## YRbS₂ (P3̄m1)
r²SCAN+rVV10 results
ΔHf: -2.14 eV atom⁻¹